Simulation summary

[r²SCAN with independent particles and HSE06's gap, where absorption reaches 1 per μm] AgPtPS2 in No. 36 (remark: by direct transitions alone, 0.45 eV above the indirect gap): absorption onset (α = 1 μm⁻¹) = 1.34 eV
[r²SCAN with independent particles and HSE06's gap, where absorption reaches 1 per μm] CuBe2GaSe4 in I-4: absorption onset (α = 1 μm⁻¹) = 2.54 eV
[r²SCAN with independent particles and HSE06's gap, where absorption reaches 1 per μm] LiCuIn2Te4 in No. 82: absorption onset (α = 1 μm⁻¹) = 1.81 eV
[r²SCAN with independent particles and r²SCANh's gap, where absorption reaches 1 per μm] Ba4Ta2O9 in P63/m, gap: own, wavelength: 589, thickness: 500: absorption onset (α = 1 μm⁻¹) = 5.55 eV
[r²SCAN+U with independent particles and r²SCAN+U's gap, where absorption reaches 1 per μm] SrV2O5 in No. 59, gap: own, wavelength: 633, thickness: 200 (remark: by direct transitions alone, 0.09 eV above the indirect gap): absorption onset (α = 1 μm⁻¹) = 1.77 eV
[r²SCAN with independent particles and HSE06's gap, where absorption reaches 1 per μm] stannite Cu2ZnGeS4: absorption onset (α = 1 μm⁻¹) = 1.74 eV
[r²SCAN with independent particles and HSE06's gap, where absorption reaches 1 per μm] NdS2 in No. 14 (remark: by direct transitions alone, 1.51 eV above the indirect gap): absorption onset (α = 1 μm⁻¹) = 2.55 eV
[an independent-particle absorption spectrum (r²SCAN, shifted to HSE06's gap)] ScCrOSe2 in No. 62 (remark: by direct transitions alone, 0.44 eV above the indirect gap): absorption onset (α = 1 μm⁻¹) = 1.86 eV
[r²SCAN with independent particles and HSE06's gap, where absorption reaches 1 per μm] Hg2ZnS3 in Cmc21, gap: HSE06, wavelength: 589, thickness: 500: absorption onset (α = 1 μm⁻¹) = 1.39 eV
[r²SCAN+rVV10 with independent particles and HSE06's gap, where absorption reaches 1 per μm] MgHg2Cd2Te5 in R3m, gap: HSE06, wavelength: 589, thickness: 30: absorption onset (α = 1 μm⁻¹) = 0.83 eV
[an independent-particle absorption spectrum (r²SCAN+rVV10, shifted to G0W0's gap)] As2Te2Se in R-3m (remark: by direct transitions alone, 0.23 eV above the indirect gap): absorption onset (α = 1 μm⁻¹) = 0.94 eV
[r²SCAN+rVV10 with independent particles and r²SCAN+rVV10's gap, where absorption reaches 1 per μm] Ga3AlSb4 in No. 215, gap: own, wavelength: 589, thickness: 500 (remark: by direct transitions alone, 0.16 eV above the indirect gap): absorption onset (α = 1 μm⁻¹) = 0.88 eV
[r²SCAN with independent particles and HSE06's gap, where absorption reaches 1 per μm] tetragonal CaTiO3 in No. 140, gap: HSE06, wavelength: 589, thickness: 500: absorption onset (α = 1 μm⁻¹) = 3.99 eV
[an independent-particle absorption spectrum (r²SCAN+rVV10, shifted to G0W0's gap)] tetradymite-type Sb2Te2Se (remark: 0.36 eV above the gap): absorption onset (α = 1 μm⁻¹) = 0.74 eV
[r²SCAN with independent particles and HSE06's gap, where absorption reaches 1 per μm] Ca5Ga2As6 in No. 55 (remark: 0.62 eV above the gap): absorption onset (α = 1 μm⁻¹) = 1.33 eV
[r²SCAN with independent particles and HSE06's gap, where absorption reaches 1 per μm] orthorhombic Bi2SiO5 in No. 36, gap: HSE06, wavelength: 248, thickness: 500: absorption onset (α = 1 μm⁻¹) = 4.11 eV
[r²SCAN with independent particles and HSE06's gap, where absorption reaches 1 per μm] wurtzite-derived Mg2PN3 (remark: by direct transitions alone, 0.90 eV above the indirect gap): absorption onset (α = 1 μm⁻¹) = 5.99 eV
[r²SCAN with independent particles and HSE06's gap, where absorption reaches 1 per μm] Sn2O3 in No. 148: absorption onset (α = 1 μm⁻¹) = 3.56 eV
[r²SCAN+U with independent particles and r²SCAN+U's gap, where absorption reaches 1 per μm] Ba2Cr2Ti4O13 in No. 12 (remark: 0.34 eV above the gap): absorption onset (α = 1 μm⁻¹) = 2.79 eV
[an independent-particle absorption spectrum (r²SCAN, shifted to HSE06's gap)] La3Lu2Ga3O12 in Ia-3d: absorption onset (α = 1 μm⁻¹) = 4.79 eV, IPA birefringence Δn(0) in the static limit = 0.000, variation of the optical absorption onset with polarisation = 0.00 eV, index of refraction n(λ → ∞) at the independent-particle level = 1.91, electronic contribution to the relative permittivity at the independent-particle level = 3.67, absorption coefficient at 589 nm = 0.00 per μm
[r²SCAN with independent particles and HSE06's gap, where absorption reaches 1 per μm] ScSbTe3 in No. 62 (remark: by direct transitions alone, 0.18 eV above the indirect gap): absorption onset (α = 1 μm⁻¹) = 1.24 eV
[r²SCAN with independent particles and HSE06's gap, where absorption reaches 1 per μm] LuYO2(O2) in Cm, gap: HSE06, wavelength: 589, thickness: 500 (remark: by direct transitions alone, 0.26 eV above the indirect gap): absorption onset (α = 1 μm⁻¹) = 6.02 eV
[r²SCAN+U with independent particles and r²SCAN+U's gap, where absorption reaches 1 per μm] gamma-Fe2SiO4 (remark: by direct transitions alone, 0.10 eV above the indirect gap): absorption onset (α = 1 μm⁻¹) = 2.71 eV
[an independent-particle absorption spectrum (r²SCAN+rVV10, shifted to G0W0's gap)] Ba2SrSb2 in P21/c (remark: by direct transitions alone, 0.08 eV above the indirect gap): absorption onset (α = 1 μm⁻¹) = 2.18 eV